Simulation summary

| Crystal | Space group | System | Method | Result |
|---|---|---|---|---|
| Co5Ta4 | No. 139 | - | EAM (force field) | average volume per atom 13.4 Å³/atom |
| (010)-oriented Al4GaAs2Sb3 surface | No. 8 | 6.3 Å film | r²SCAN+rVV10 | ionisation energy 5.27 eV |
| Ba2S | P4/nmm | - | DFT (PBEsol) | average DOS within approximately ±0.4 eV of the Fermi level 0.834 states/eV per atom |
| SnPtPd | No. 157 | neutral C interstitial defect (C_i), 27-atom cell, from the pure elements | PET-OMat-S (machine-learned potential) | ΔEf 3.15 eV |
| (110)-oriented AuPd2Hf surface | No. 123 | 9.7 Å film | DFT (PBEsol) | average DOS within approximately ±0.2 eV of the Fermi level 0.434 states/eV per atom |
| TlBa2KI6 | No. 146 | neutral Ba vacancy defect (VBa) (site 1 of 2), 30-atom cell | BEEF-vdW | net spin magnetic moment per cell 1.964 Bohr magnetons; largest atomic spin magnetic moment 0.189 Bohr magnetons |
| (101)-oriented GaNiZr4 surface | No. 124 | 8.2 Å film | r2SCAN meta-GGA | E_surf 1.76 J/m^2 |
| CuPt4 | No. 87 | - | r²SCAN+rVV10 | average volume per atom 14.5 Å³/atom |
| (11-20)-oriented Zn2MgO3 surface | No. 164 | 7.5 Å film | r²SCAN+D3(BJ) | E_vac − E_CBM 3.95 eV |
| CuBiO2 | Immm | P substituting for O, 1 in 16 | r2SCAN meta-GGA | substitutional energy 3.99 eV |
| Eu2SO6 | No. 15 | neutral H interstitial defect (H_i), 36-atom cell | r²SCAN+SOC | average DOS within approximately ±0.4 eV of the Fermi level 0.350 states/eV per atom; net spin magnetic moment per cell 48.82 Bohr magnetons; largest atomic spin magnetic moment 5.975 Bohr magnetons; maximum absolute site-resolved orbital moment m_orb 0.448 Bohr magnetons |
| TiAgAl2 | I-4m2 | (100) surface, 9.7 Å film | r2SCAN meta-GGA | workfunction 4.18 eV |
| V2NiF12 | No. 2 | two-dimensional (2D) nanosheet, 1 layer | PBEsol+DMFT | max. long-lived d moment (PM state) 1.892 Bohr magnetons; instantaneous d-shell moment (maximum over sites) 1.922 Bohr magnetons |
| InGaAl3P5 | R3m | (11-20) surface, 7.8 Å film | r2SCAN meta-GGA | avg. NN distance rNN 2.348 Å; slab thickness between the outermost nuclei 6.823 Å; min. internuclear distance 2.308 Å |
| IrNi | R-3m | (10-10) surface, 5.3 Å film | r2SCAN meta-GGA | average DOS within approximately ±0.2 eV of the Fermi level 1.231 states/eV per atom; spin polarisation near the Fermi level -28.14 %; largest atomic spin magnetic moment 0.968 Bohr magnetons |
| AlY3O6 | No. 148 | - | r2SCAN meta-GGA | lattice parameter a 9.245 Å; cell length c 10.58 Å |
| FeMo2B2 | No. 127 | Al at the B position (AlB), 1 in 12 | PBEsol+DMFT | max. long-lived d moment (PM state) 1.728 Bohr magnetons; instantaneous d-shell moment (maximum over sites) 2.265 Bohr magnetons |
| (010)-oriented AlAg2 surface | No. 11 | 8.9 Å film | r²SCAN+SOC | workfunction 4.20 eV |
| SnFe | - | slab model of the (10-11) surface, about 8 Å thick, with Pb for the outermost Sn | PBEsol+DMFT | max. long-lived d moment (PM state) 2.075 Bohr magnetons; instantaneous d-shell moment (maximum over sites) 2.456 Bohr magnetons |
| OsLi2Cl6 | No. 148 | - | DFT-LDA | average DOS within approximately ±0.4 eV of the Fermi level 0.511 states/eV per atom; spin polarisation near the Fermi level -58.83 %; largest atomic spin magnetic moment 1.374 Bohr magnetons |
| K2PbCr2O8 | R-3m | neutral Cr vacancy, 26-atom cell | DFT-LDA | computed largest Eg near the Fermi energy 1.646 eV; computed energy gap between occupied and unoccupied states 1.646 eV |
| Zn2CdMg3O6 | No. 21 | - | r²SCANh | computed largest Eg near the Fermi energy 2.923 eV; computed energy gap between occupied and unoccupied states 2.923 eV |
| MgGaAs | C2 | (100) surface, 11.1 Å film | HSE12s | ionisation energy 4.58 eV |
| Sc4O | No. 15 | vanadium at the Sc position (14-fold site), 1 in 24 | r²SCAN+rVV10 | average DOS within approximately ±0.4 eV of the Fermi level 0.814 states/eV per atom; spin polarisation near the Fermi level -4.08 %; net spin magnetic moment per cell 0.117 Bohr magnetons; largest atomic spin magnetic moment 1.922 Bohr magnetons |